Simulation summary

RPBE on rescaled r2SCAN geometries predicts that O trapped at a vacancy of N in MoN (Pnma) (O next to 6 Mo and 3 N, including the vacancy's formation, O taken from O2 gas, removed N referred to the pure element) (remark: not checked against measurements; the defect's cell may have distorted, which slightly raises its energy) has a heat of solution without zero-point correction of -0.99 eV and a ZPE-corrected solution energy (ZPE from r2SCAN) of -0.96 eV.
harmonic transition-state theory on rev-vdW-DF2 gives the elementary step *BBr → *B + *Br on Mo(111) (remark: this method missed its lab check on barriers; no saddle, as the path falls straight to the products; a reactant or product has no intact minimum) a log10 of the reverse rate constant in s⁻¹ at 300 °C, per site at unit coverages of -34.0.
RPBE ΔSCF on r2SCAN+rVV10 geometries gives a Cl atom (bonded to Si of the surface) of reacted TaCl5 (split into Cl3Ta (on Co and Si), Cl (on Si) and Cl (on Co and Si)) on clean Si-Co-Si trilayer-terminated CoSi$_{2}$(111) (surface concentration Γ = 0.91 nm⁻²) (remark: not checked against measurements; other products may be lower) a ΔE$_{B}$(Cl 2p3/2) + Φ(adsorbate-free surface), relative to the average over 5 Cl bonded to Ta in gaseous TaCl$_{5}$ of -2.41 eV.
DD-PBE0 on HSE06 geometries gives the ($\mathrm{Be_{Al}}$ + $\mathrm{Mg_{Al}}$) complex in 2H-aluminum nitride (charge -1, spin 1/2, about Cs symmetry, nucleus: Mg with 4 N at 1.98 to 2.20 Å, part of the defect, 2.2 Å from the atom with the most spin) (remark: the isotropic part lacks core polarization) an isotropic hyperfine constant a(²⁵Mg) of 3.90 MHz and a b(²⁵Mg) = (A∥ − a)/2 of -2.20 MHz.
r²SCAN gives a Zn atom (bonded to 4 O; 2.42 Å from the defect) at two interstitial H from a split H2 (charge 0; as one H on metal and a hydroxyl; the metals nearest to either H are Zn at 1.6 Å, Zn at 2.3 Å, Zn at 2.4 Å, Zn at 2.4 Å and Zn at 2.6 Å) in amorphous oxide of In and Zn in the atomic ratio 1:3 (remark: such values missed their lab check; a learned potential made the glass) a ⁶⁷Zn NQCC (C_Q) of 8.0 MHz and an asymmetry parameter of the nuclear quadrupole interaction of 0.69.
r2SCAN on HSE06 geometries predicts that a $\mathrm{Mn_{Hf}}$ center in ordered Hf$_{0.5}$Zr$_{0.5}$O$_{2}$ (#7) (polar orthorhombic phase, Hf and Zr in alternate (001) planes, charge -1, spin 2, about C1 symmetry, nucleus: O with 2 Zr at 2.07 to 2.17 Å, 1 Hf at 2.15 Å and 1 Mn at 2.44 Å, 2.44 Å from the atom with the most spin) (remark: in a test radical the isotropic part was over 25% off the all-electron value) has an isotropic ¹⁷O hyperfine constant A$_{iso}$ of -7.75 MHz and a uniaxial hyperfine constant b of the oxygen-17 nucleus (A∥ = a + 2b) of -1.84 MHz.
PBEsol on HSE06 geometries predicts that Be on Ga's site next to Li on Ga's site in β-Ga2O3 (C2/m) (charge -2, spin 1/2, on the Ga site with 4 O at a mean 1.84 Å and the Ga site with 6 O at a mean 2.00 Å, about C1 symmetry, nucleus: O with 1 Be at 1.66 Å and 2 Ga at 1.93 Å, 2.6 Å from the atom with the most spin) has an isotropic ¹⁷O hyperfine constant A$_{iso}$ of -4.13 MHz, a uniaxial hyperfine constant b of the oxygen-17 nucleus (A∥ = a + 2b) of -12.7 MHz, an eQV_zz/h at the ¹⁷O nucleus of 4.09 MHz and a net unpaired spin inside the atomic Voronoi polyhedron of 0.080 electrons.
HSE06 on r2SCAN geometries predicts that a Ga atom (neighbours O at 1.86, 1.92, 1.92, 1.94 and 2.03 Å; nearest metal Ga at 2.83 Å; 7.41 Å from the defect) at an O vacancy (charge +1; the missing O was bonded to 4 Ga; nearest metals Ga at 1.8 Å, Ga at 2.0 Å, Ga at 2.2 Å, Ga at 2.4 Å and Ga at 3.0 Å) in amorphous oxide of Ga and Zn in the atomic ratio 5:1 (remark: not checked against measurements; a learned potential made the glass; this method's Ga and In couplings were 30 to 70% too small in two measured radicals; the isotropic part lacks core polarization; this form is never the stable one in HSE06) has an isotropic hyperfine parameter for ⁶⁹Ga of 57.9 MHz, a gallium-69 principal hyperfine value of least magnitude of 56.0 MHz, a principal value of A(⁶⁹Ga) with the second-largest magnitude of 56.3 MHz and a ⁶⁹Ga hyperfine tensor eigenvalue of greatest magnitude of 61.5 MHz.
r2SCAN-D4/SMD//B3LYP-D4 gives Sn–O bond cleavage in Sn(OH)F$_{2}$-OSn(OH)$_{3}$ (a cluster model of SnO$_{2}$) by HF in aqueous solution (with 3 extra explicit water molecules and 1 M etchant, route where the new group first attaches to the metal) (remark: this method missed its lab check; includes the metal's uptake of water; the metal may hold too few waters; forms with a further bridge, which can be much lower, were left out) a Gibbs free energy of the reactant complex relative to the separated reactants at 25 °C of -122.4 kJ/mol, a free energy of the Sn–F bond-forming transition state TS1 relative to the isolated reactants at 25 °C of -83.0 kJ/mol, an intermediate free energy referenced to the free reactants (bond not yet broken, entering group other than water bonded to the metal, 25 °C) of -171.7 kJ/mol, a free energy of the second transition state (Sn–O bond breaking) relative to the isolated reactants at 25 °C of -106.3 kJ/mol and a product-complex free energy at 25 °C, referenced to the free reactants of -142.6 kJ/mol.
r2SCAN+rVV10 predicts that the etch step (*Si)SiH3 + *Ge-H → *Si-*Ge + SiH4(g) (SiH4 leaving, with a neighbour's H; once the site has reacted with 2 H2) on Si$_{0.5}$Ge$_{0.5}$(100)(2×1) with two H per dimer (one on each atom) (at the Si initially coordinated to three H (1.48, 1.49, 1.49 Å) and one Si (2.35 Å), cleavage of its 2.35 Å bond, 1.22 nm² surface cell) (remark: its k-points omit Γ, so the gap may be too wide; may include the relief of strain in an etched pit; one random arrangement of the alloy) has a theoretical thin-slab band gap including surface states after the reaction step and removal of any gaseous product of 1.14 eV.
harmonic transition-state theory on rev-vdW-DF2 gives Al(CH$_{3}$CH(CH$_{2}$)CH$_{3}$)2* + NiCl$_{2}$* → Al(CH$_{3}$CH(CH$_{2}$)CH$_{3}$)2Cl* + NiCl* on the Al-terminated NiAl(100) surface (remark: this method missed its lab check on barriers) a log10 of the forward rate coefficient in s⁻¹ per surface site at 200 °C, for unit coverages of the reactants of 6.5, a log10 of the forward rate coefficient in s⁻¹ per surface site at 300 °C, for unit coverages of the reactants of 7.6, a log10 of the forward rate coefficient in s⁻¹ per surface site at 400 °C, for unit coverages of the reactants of 8.4 and a log10 of the reverse rate constant in s⁻¹ at 300 °C, per site at unit coverages of 7.9.
HISS gives N substituting for O, with H added, near the a-Al$_{2}$O$_{3}$/a-InGaZn$_{4}$O$_{7}$ interface (in the amorphous InGaZn$_{4}$O$_{7}$, 2.2 Å away from interface 1) (remark: one site in one model; a metastable level in HSE06; the passivant doesn't stay bonded at the defect; its depth differs with its charge; the same calculation in HSE06 missed its lab check) a (+1/0) charge transition level above the VBM of amorphous InGaZn$_{4}$O$_{7}$ of 1.80 eV.
HISS + one-dimensional multiphonon theory with HSE06 coupling gives a $\mathrm{Au_{Sn}}$ center in tetragonal rutile stannic oxide (net magnetization 1 μB (q = 0), 2 μB (q = -1)) (remark: the spin is unsure; depends on where the coupling is taken; such values missed their lab check badly, and real capture can be far faster) an electron-capture cross section of the 0 charge state at room temperature, direct multiphonon process of 7.1e-16 cm².
r2SCAN with a full core hole gives an O atom (neighbours In at 2.16 Å (which has 5 O), In at 2.17 Å (6 O), In at 2.28 Å (4 O), In at 2.59 Å (5 O); 3.4 Å from the defect) at an O vacancy (charge 0; the missing O was bonded to 2 In and 2 Ga; nearest metals In at 2.1 Å, In at 2.1 Å, Ga at 2.1 Å, Ga at 2.4 Å and In at 3.5 Å) in amorphous indium gallium zinc oxide with an atomic ratio of In:Ga:Zn = 3:2:1 (remark: such values missed their lab check; a learned potential made the glass) a chemical shift of the O K absorption edge onset vs. the same atom with the defect absent of -0.71 eV and an O K-edge XANES centroid shift (same atom, with defect minus without) of 0.06 eV.
ωB97X-D3(BJ) predicts that the reactant complex of the gas-phase ligand exchange Ir(CH2CHCHCH2)Cp + Al(CH3)3 → Ir(CH2CHCHCH2)(CH3) + Al(CH3)2Cp (multiplicity = 1) has a scissile Ir–C bond distance of 2.20 Å, a Mayer bond order of the reaction's scissile Ir–C bond of 2.23, a scissile Al–C bond distance of 1.99 Å, a Mayer bond order of the reaction's scissile Al–C bond of 1.04, an Ir-C bond distance (bond that forms during the reaction) of 3.73 Å and an Ir-C MBO (bond formed on reaction) of 0.00.
optB88-vdW//rev-vdW-DF2 gives cleavage of SiI$_{3}$* into SiI$_{2}$* + I* on a δ-Ni$_{2}$Si(100) slab (cell axes b < a < c) terminated by Ni and pre-covered by 13.4 Si per nm² (lateral cell area: 1.05 nm²) (remark: not checked against measurements; the surface itself rearranges) a ΔE$_{r}$ (each adsorbed species calculated separately) of -0.44 eV.
rev-vdW-DF2 with HSE06 band edges gives Li on As's site in α-As2Te3 (C2/m) (on the 4i site with 3 Te neighbours at a mean 2.67 Å, with the pure elements as reservoirs) (remark: not checked against measurements) a defect formation enthalpy with the Fermi energy at midgap of -0.93 eV and a most stable charge state with the Fermi level at midgap of -2 e.
DD-RSH-CAM predicts that a $\mathrm{Ag_{i}}$ center in trigonal yttrium oxyfluoride (remark: a lower state may be missing; less sure for a partly filled d or f shell; the host's gap may be too wide; this method missed its lab check) has a (+/-) thermodynamic transition level above the valence band edge of 6.82 eV and a (+/-) thermodynamic transition level below the conduction band edge of 1.71 eV.
HSE06 (relaxed in HSE06) + transition-state theory with r2SCAN prefactors gives interstitial oxygen in amorphous indium gallium oxide (In:Ga = 1:2) (mean of the values at the individual sites) (remark: a learned potential made the glass; not checked against measurements; it may sooner change its charge at some sites; a lower hop is often missed) a decimal logarithm of the per-second rate at which the extra oxide ion moves on over the lowest barrier, charge -2, at 100 °C of -1.0, a decimal logarithm of the per-second rate at which the extra oxide ion moves on over the lowest barrier, charge -2, at 250 °C of 3.1 and a decimal logarithm of the per-second rate at which the extra oxide ion moves on over the lowest barrier, charge -2, at 400 °C of 5.4.
r²SCAN predicts that polar orthorhombic (Pca21) HfO2 with Y on 6.25% of the cation sites and compensating vacancies on 1.56% of the O sites ((001) film at -1% biaxial strain, one quasi-random Hf30Y2O63 cell, uniform polarization reversal through the tetragonal structure) (remark: not checked against measurements) has a barrier height for polarization switching of 70.7 meV per formula unit, a ΔE(reversed − initial), same dopant site occupancy of 18.8 meV per formula unit and a ½ΔP on switching, c-axis component of 50.3 μC/cm².
r2SCAN+rVV10 gives the etch step (*O)SiF3 + *Si-F → *O-*Si + SiF4(g) (SiF4 leaving, with a neighbour's F; once the site has reacted with 1 HF) on α-quartz SiO$_{2}$(0001) surface with 9.7 F atoms/nm² (1.44 nm² slab model) a Si-F distance at the transition state (a bond that the reaction forms) of 1.71 Å, a scissile Si–F bond length in the transition structure of 2.00 Å and a scissile Si–O bond length in the transition structure of 1.96 Å.
r²SCAN gives a $\mathrm{As_{O}}$ center in monoclinic hafnium dioxide (threefold-coordinated O site, charge state +1, As relaxed off-site into an interstitial–vacancy-like configuration) a distance r(As–Hf) to the 3rd nearest of the Hf atoms adjacent to As or to its site before relaxation of 3.17 Å and a stretching constant k(As–Hf) for the 3rd nearest Hf among atoms neighboring As or its starting site of 0.9 eV/Å².
ωB97M-V//ωB97X-D3(BJ) predicts that the gas-phase reaction TaH$_{2}$(CH$_{3}$O)$_{3}$ + H$_{2}$ → TaH$_{3}$(CH$_{3}$O)$_{2}$ + CH$_{3}$OH (remark: this method missed its lab check on activation energies; the saddle lies below the separated products) has a Δ‡H at 298 K (singlet PES, referenced to separated reactants) of 108.8 kJ/mol.
B3LYP-D4/C-PCM with no outer waters gives the [As(C$_{4}$H$_{2}$O$_{6}$)(OH)$_{3}$]²⁻ anion in water (octahedral, singlet, ligand bound by 2 alcohol O and 1 carboxyl O; ligand, in any protonation state: L-tartrate) a length of the O–H bond to the most positive H atom of 0.971 Å, a zero-point energy (ZPE) of 293.1 kJ/mol and a CN_As of 6.
PBEsol on r2SCAN+rVV10 geometries predicts that a wurtzite Al$_{0.67}$Sc$_{0.33}$N(0001) capacitor with short-circuited Mo(110) electrodes (8 cation planes thick, ordered alloy with zigzag chains of the rarer cation, bcc Mo strained to fit the film, single domain, with 1/3 F added for each outermost cation at its top interface) (remark: not checked against measurements; an interface reacted) has an up-minus-down polarization difference in n-type SBH, averaged over both electrodes of -0.04 eV and a net energy change on reversing the polarization from down to up of -0.09 J/m².
transition-state theory on r2SCAN+rVV10 predicts that one NH3 molecule in hybrid organosilica glass (SiCOH) with CH$_{2}$ substituted for one in four bridging oxygens (simulation cell Si$_{32}$C$_{16}$O$_{48}$H$_{32}$) (at one cell's bottleneck, in a ring of 10 Si, 3 C and 7 O atoms, centred 2.07 Å from the nearest atom of the undisturbed glass, closest contact H to O 1.94 Å) (remark: not checked against measurements; the glass is a bond-switching model; may hold only below about 10^4 Pa; uncertain by an order of magnitude or more; a real film may be far more permeable) has a log10 P at 25 °C for that cell (dilute-gas permeability P in mol/(m·s·Pa)) of -20.9.
r2SCAN ΔSCF on r2SCAN+rVV10 geometries predicts that an F atom (bonded to Ta of the surface; F-surface Ta 1.91 Å; one of 3 alike) of reacted hexafluorobutadiene (split into C4F2 (on N and Ta) and 4 × F (on Ta)) on clean (100) facet of the cubic polymorph of TaN (distorted structure) (surface concentration Γ = 0.65 nm⁻²) (remark: not checked against measurements; the thin slab distorts; the surface is metastable, as it has a lower form; the slab is probably too thin, so it may be 0.4 eV off; other products may be lower) has a ΔE$_{B}$(F 1s) + Φ(adsorbate-free surface), relative to the average over 6 F bonded to C in gaseous C$_{4}$F$_{6}$ of -6.95 eV, an initial-state part of the F 1s shift (relative to F bonded to C in gaseous C4F6, a mean over 6 such atoms, after adding the adsorbate-free surface's work function) of -3.77 eV and a final-state (screening) part of the F 1s shift (relative to F bonded to C in gaseous C4F6, a mean over 6 such atoms, after adding the adsorbate-free surface's work function) of -3.18 eV.
r2SCAN+rVV10 predicts that polar orthorhombic (Pca21) HfO2 with Al on 12.5% of the cation sites and compensating vacancies on 3.12% of the O sites ((111) film at -2% biaxial strain, one quasi-random Hf28Al4O62 cell, uniform polarization reversal with the polar and spacer layers swapping roles) (remark: not checked against measurements; a more distorted form of the stress-free polar phase is lower; probably an upper bound) has a barrier height for polarization switching of 14.0 meV per formula unit.
PBEsol with a finer k-mesh on r2SCAN+rVV10 geometries predicts that a wurtzite-phase Zn$_{0.67}$Mg$_{0.33}$O (0001) layer between two grounded N-terminated VN (111) contacts (8-cation-plane alloy slab with ordered zigzag chains of the minor cation, VN in the NaCl structure epitaxially strained to the slab, atomically abrupt contacts, no domain walls) (remark: the same calculation in r2SCAN+rVV10 missed its lab check; an electrode reconstructed; a band edge may be pinned at the Fermi level; includes any change in the interface's bonding) has a switching-induced shift of the electron injection barrier (P away from minus toward the electrode) of -0.39 eV.
HSE06 on r2SCAN geometries gives an O atom (bonded to 4 In; 3.21 Å from the defect) at an O vacancy holding one H (charge -1; as H on metal; the missing O was bonded to 3 In; nearest metals In at 1.8 Å, In at 2.0 Å, In at 3.0 Å, In at 3.5 Å and Zn at 3.5 Å) in amorphous oxide of In and Zn in the atomic ratio 2:1 (remark: such values missed their lab check; a learned potential made the glass; it may ionize in a larger cell; metals trap two of the electrons, and in HSE06 such forms are almost never as stable as charge +1; includes a lasting rearrangement of the glass) a nuclear quadrupole coupling constant C_Q of ¹⁷O of 1.42 MHz.
RPBE ΔSCF on r2SCAN+rVV10 geometries gives a Cl atom (bonded to 3 Co of the surface) of reacted WOCl4 (split into Cl3OW (on Co) and Cl (on Co)) on pristine cobalt (0001) substrate (surface concentration Γ = 1.19 nm⁻²) (remark: its lab check passed, but had no case like this; other products may be lower) a Cl 2p3/2 BE (vs. E$_{F}$, one-point calibration to experiment) of 198.65 eV.
r2SCAN+rVV10 gives a Ti atom (bonded to 4 I, and to 3 Si and 4 Ni of the surface) of intact adsorbed TiI4 on bare Pnma-NiSi(010) (shortest cell edge along b) (surface concentration Γ = 0.89 nm⁻²) (remark: the thin slab distorts; the surface is metastable, as it has a lower form; partly dissociated, with a bond stretched by over 18%; at best metastable, as a reacted form is lower) a Ti-I bond length (min) of 2.81 Å, a longest Ti-I bond distance of 3.12 Å, a closest Ti–Si contact distance to the surface of 2.50 Å, a longest Ti–Si bond length to the surface of 2.95 Å, a closest Ti–Ni contact distance to the surface of 2.68 Å and a longest Ti–Ni bond length to the surface of 3.20 Å.